cadmium titanium selenide (Cd14TiSe16) in Pma2, Cu at an interstitial site / r2SCAN+rVV10 / lattice volume expansion due to a single copper interstitial 6.6 Å^3 / net cell magnetic moment change ΔM for one added Cu atom 0.98 μB
Mg2Sc7InZrTe14Se2 in R3m, interstitial Cu / DFT (r2SCAN) (remark: in a cell of 27 atoms) / lattice volume expansion due to a single copper interstitial -2.3 Å^3
rock-salt MgS in Fm-3m, interstitial Cu / DFT (r2SCAN) / lattice volume expansion due to a single copper interstitial 19.0 Å^3 / net cell magnetic moment change ΔM for one added Cu atom 0.00 μB